DFT results

Formula & Symmetry & Method & Remark & Formation energy per atom [eV/atom] \\
\hline
InPbTe (indium lead telluride) & R$\bar{3}$m & MS2 & doubtful: it includes the strain energy of another functional's geometry & -0.04 \\